Computed values

r2SCAN+rVV10 gives AlSb(110) (F-43m) on a Mg2NF(001) (I41/amd) substrate a work of separation of 0.946 J/m², a shortest distance across of 1.92 Å and an interface dipole of 1.77 eV.
r2SCAN with hybrid band edges gives the Y2O3/GaN interface (remark: a learned potential made the glass; this method failed a lab check: barrier for electrons) an electron barrier of 1.43 eV.